Computed values

1. Na2In2SnSe6 in C2/m, No. 12: r2SCAN+rVV10 field gradient Vzz (Na) -0.25 ×10²¹ V/m², field gradient's asymmetry (Na) 0.22, quadrupole coupling size (Na) 0.626 MHz, highest NQR line (Na) 0.315 MHz, field gradient Vzz (In) 1.69 ×10²¹ V/m², field gradient's asymmetry (In) 0.01
2. TaWB in Cmcm, No. 63: r²SCAN field gradient Vzz (B) 0.36 ×10²¹ V/m², field gradient's asymmetry (B) 0.79, quadrupole coupling size (B) 0.358 MHz, highest NQR line (B) 0.197 MHz
3. Y2Rh2Cu15 in R-3m: r²SCAN field gradient Vzz (Y) -2.11 ×10²¹ V/m², field gradient's asymmetry (Y) 0.00, field gradient Vzz (Rh) 3.38 ×10²¹ V/m², field gradient's asymmetry (Rh) 0.00
4. PdAl3 in P2_1/m, No. 11: r²SCAN field gradient Vzz (Pd) -4.85 ×10²¹ V/m², field gradient's asymmetry (Pd) 0.61, quadrupole coupling size (Pd) 77.5 MHz, highest NQR line (Pd) 21.9 MHz